Compound & Space group & System & Method & Remark & Result & measured \\
\hline
In2AlGaP2As2 & Fmm2 & - & GGA-PBEsol & - & transverse elastic wave velocity in the polycrystal 2.767 km s⁻¹; elastic-constant Debye temperature TD 318.4 K & - \\
hcp Hf & P6_3/mmc & (10-10) surface plane, film 5.5 angstroms in thickness & revPBE & - & work function Φ 3.87 eV & Hf (P63/mmc): work function = 3.6 eV (thermionic) \\
RuVO4 & Cmmm & (100) surface plane, film 9.8 angstroms in thickness & GGA-PBEsol & - & surface energy per unit area 1.08 J/m^2 & - \\
zinc blende TlBi & - & (110) surface plane, film 9.7 angstroms in thickness & PET-OMat-S (machine-learned potential) & doubtful: the cells may differ in a second way, such as a distortion that only some of them made, so their differences needn't come from the stated change & surface energy per unit area 0.17 J/m^2 & - \\
TaNb3O10 & Cm & - & SevenNet-l3i5 (machine-learned potential) & doubtful: the cell and its end members may not have kept one structure & mixing energy relative to Ta2O5 and Nb2O5 in the Cmmm structure -0.718 meV per atom & - \\
V2CoNiSi2 & P-4m2 & point defect Ta_V, site fraction 1/8 & r²SCAN & doubtful & mean density of states in a window of roughly ±0.4 eV centred on EF 0.487 states/eV per atom; spin polarization around the Fermi energy 76.72 % & - \\
delta′-NbN & P6_3/mmc & point defect Ta_Nb, site fraction 1/18 & LAK & doubtful: it includes the strain energy of another functional's geometry & substitutional energy -0.15 eV & - \\
CoCuSi2 & Pmn2_1 & (100) surface plane, film 5.1 angstroms in thickness & GGA-PBEsol & - & work function Φ 4.57 eV & - \\
rhombohedral ZnIn2S4 & R3m & - & LDA & doubtful: it includes the strain energy of another functional's geometry & formation energy per atom -0.67 eV atom⁻¹ & - \\
LiAuI4 & P21/c & neutral Li-on-Au antisite, 24-atom cell, from the pure elements & PBE+D4 & doubtful: it includes the strain energy of another functional's geometry & defect formation enthalpy ΔHf -1.41 eV & - \\
CoB & Pnma & (001) surface, 5.8 Å film & GGA-PBEsol & - & mean nearest-neighbour distance 1.882 angstrom; film thickness measured between the outermost atomic centers 4.556 angstrom; separation of the closest pair of atoms 1.724 angstrom & - \\
Hf4C3N & Pm-3m & point defect Y_Hf (next to 4 C and 2 N), 12.5% Y substitution & GGA-PBEsol & - & mean density of states in a window of roughly ±0.4 eV centred on EF 0.159 states/eV per atom & - \\
ordered Ta0.4Nb0.6N & Amm2 & (010) surface plane, film 14.8 angstroms in thickness & GGA-PBE & - & mean density of states in a window of roughly ±0.2 eV centred on EF 0.348 states/eV per atom & - \\
Y2Sc3InN6 & Pm & neutral N vacancy (site 6 of 6), 36-atom cell & GGA-PBE & doubtful: the moment doesn't fit the electron count, so bands are partly filled on this k-mesh & net μ_spin per cell 0.852 μB; max. atomic spin moment ms 0.056 μB & - \\
Ag5Pb2O6 & P-31m & point defect V_O^×, 26 atoms/cell & r²SCAN & - & avg. 1NN radial relaxation around the defect (+ outward, − inward) -0.227 angstrom; maximum change in position of a host atom 0.519 angstrom & - \\
V2TaTiC4 & P2/c & - & GGA-PBE & - & mean density of states in a window of roughly ±0.4 eV centred on EF 0.427 states/eV per atom & - \\